DFT results

## monoclinic HfO2 (P21/c), F on O's site next to interstitial N, charge +1, spin 1/2, on the O site with 3 Hf at a mean 2.08 Å, about C1 symmetry, nucleus: O with 4 Hf at 2.13 to 2.27 Å, 2.77 Å from the atom with the most spin
HSE06 hybrid DFT results
remark: this charge is never the stable one
local p-channel spin population (PAW-sphere projection): 0.021 electrons

## α-quartz SiO2 (P3221), interstitial Au, charge 0, spin 1/2, about C1 symmetry, nucleus: O with 2 Si at 1.61 to 1.71 Å, 2.51 Å from the atom with the most spin
HSE06 hybrid DFT results
remark: this charge is never the stable one
local p-channel spin population (PAW-sphere projection): 0.117 electrons

## beta-silicon nitride, C at the Si position paired with C at the N position (CSi–CN), charge +2, spin 1/2, on the N site with 3 Si at a mean 1.73 Å, about Cs symmetry, nucleus: N with 3 Si at 1.73 to 1.76 Å, 3.04 Å from the atom with the most spin, mean of 2 alike
HSE06 hybrid DFT results
local p-channel spin population (PAW-sphere projection): 0.013 electrons

## α-aluminum oxide (#167), C interstitial (C$_{i}$), charge +3, spin 1/2, about C1 symmetry, nucleus: O with 4 Al at 1.85 to 2.01 Å, 2.49 Å from the atom with the most spin
HSE06 hybrid DFT results
remark: a lower, rearranged state exists
local p-channel spin population (PAW-sphere projection): 0.025 electrons